Computed values

| crystal | space group | system | method | result | experiment |
|---|---|---|---|---|---|
| CuTeBr | P4122 | - | optB86b-vdW | net spin moment 0.0 μB per atom | - |
| Mg2Ta3In3Bi7 | No. 129 | - | r2SCAN | net spin moment 0.0 μB per atom | - |
| CdTeSe | No. 198 | - | HSE06 | computed direct gap E_g^dir 1.42 eV | - |
| Ba9O8 | No. 139 | spin-orbit: if heavy | r2SCAN with the coupling to phonons | Sommerfeld coefficient γ (r2SCAN, SOC-corrected where applicable) 9.67 mJ/(mol K²) | - |
| Li2MnSi2O6 | No. 43 | - | r2SCAN+U | volume per atom 12 A^3/atom | - |
| Ca4GaSe3 | No. 63 | - | r2SCAN | computed band gap 0.0 eV | - |
| Ca2Nb2O7 | P21 | - | r2SCAN, of the electrons alone, at long wavelengths | Δn 0.119; refraction index 2.113 | refractive index = 2.16 (single crystal, middle principal value) |
| TiNb2Ge | No. 131 | - | r2SCAN | crystallographic density D_x 7.60 g/cm^3; E_compound − E_competing phases 112 meV atom⁻¹; crystal binding energy relative to isolated atoms 5.71 eV/atom; density of states at the Fermi level 1.22 per eV per atom | - |
| Ti4Si2N7 | No. 164 | double counting: following, kelvin: 600, wavelength: 555 | r2SCAN+DMFT at 600 K with no U on the anions, paramagnetic | lowest plasmon energy (DMFT, best-conducting or mean polarization) 1.96 eV | - |
| Cs2Ni2W3O12 | No. 198 | - | r2SCAN+U | volume per atom 17 A^3/atom | - |
| Hf5TiN5 | No. 12 | - | r2SCAN | ΔE_f -1.7 eV/atom | - |
| ordered BiOI0.5Cl0.5 | No. 129 | - | r2SCAN+rVV10 | shear modulus 26 GPa; E-modulus 67 GPa | - |
| lithium metavanadate (LiVO3) | No. 161 | - | r2SCAN+rVV10 | bulk modulus B 113 GPa | - |
| CdP4 | P21/c | temperature: 300 | Boltzmann equation in PET-MAD, on a structure that the potential relaxed and DFT didn't | mean lattice thermal conductivity κ_L at 300 K (BTE, machine learning potential) 1.19 W/mK; largest principal value of the lattice thermal conductivity tensor at 300 K (machine learning interatomic potential, phonon BTE) 1.50 W/mK; lowest directional lattice thermal conductivity at 300 K from the Boltzmann transport equation with a machine-learning interatomic potential 0.84 W/mK; lattice thermal conductivity anisotropy ratio κ_max/κ_min at 300 K (BTE, machine-learned potential) 1.78; mean phonon thermal conductivity κ_ph at 300 K for isotopically pure material (Boltzmann transport, machine-learned force field) 1.20 W/mK; mode-averaged relative phonon linewidth ⟨Γ/ω⟩ (MLFF + BTE, 300 K) 3.86 % | - |
| CuScO3 | No. 62 | - | r2SCAN+U+rVV10 | crystallographic density D_x 5.35 g/cm^3; E_compound − E_competing phases 89 meV atom⁻¹ | - |
| BeCd2ZnAs8 | No. 21 | - | r2SCAN+rVV10 | ΔE_f -0.1 eV/atom | - |
| L12 CoNi3 | No. 221 | - | r2SCAN | bulk modulus B 213 GPa | - |
| Sc7O8 | Fm-3m | - | r2SCAN | shear modulus 113 GPa; E-modulus 277 GPa | - |
| Li6PdSc2O7 | No. 2 | - | the Bethe-Salpeter equation (on r2SCAN's bands) | Bethe-Salpeter binding energy E_b of the first singlet exciton 2.310 eV; ΔE_ST 450.5 meV; E(first non-dark singlet) − E(S_1) 1680 meV; E(first bright exciton) − E(S_1) 1744 meV | - |
| Ga5P3Se3 | Pmm2 | - | r2SCAN+rVV10 | net spin moment 0.0 μB per atom | - |
| In2SiCl6 | No. 225 | - | PBEsol | refractive index from the PBEsol electronic dielectric constant 2.11; ħω_min of the phonons linking the VBM to the CBM 3.0 meV | - |
| Zn2SnGeN4 | P-4m2 | temperature: 300, grain: 20 | Boltzmann equation in PET-MAD, on a structure that the potential relaxed and DFT didn't | mean lattice thermal conductivity κ_L at 300 K (BTE, machine learning potential) 53.68 W/mK; largest principal value of the lattice thermal conductivity tensor at 300 K (machine learning interatomic potential, phonon BTE) 58.95 W/mK; lowest directional lattice thermal conductivity at 300 K from the Boltzmann transport equation with a machine-learning interatomic potential 43.15 W/mK; lattice thermal conductivity anisotropy ratio κ_max/κ_min at 300 K (BTE, machine-learned potential) 1.37; mean phonon thermal conductivity κ_ph at 300 K for isotopically pure material (Boltzmann transport, machine-learned force field) 62.89 W/mK; mode-averaged relative phonon linewidth ⟨Γ/ω⟩ (MLFF + BTE, 300 K) 0.45 % | - |
| Y4ZrN5 | No. 87 | - | r2SCAN+rVV10 | computed band gap 0.0 eV | - |
| 3R-tantalum carbosulfide | - | - | vdW-DF-cx | crystallographic density D_x 9.28 g/cm^3; E_compound − E_competing phases 17 meV atom⁻¹; density of states at the Fermi level 0.27 per eV per atom | - |